Calculated properties

When CaZrSiGeO7 in P1 is calculated with HSE (remark: doubtful: it includes the strain energy of another functional's geometry), the excess enthalpy over a mechanical mixture of C2 CaZrSi2O7 and C2 CaZrGe2O7 is 1.520 meV atom⁻¹.